DFT results

Task: estimate the PBEsol result for monoclinic Cd$_3$PBrI$_2$ (Pm).
Answer: Br-site bond length averaged over the 3 nearest neighbours 2.786 angstrom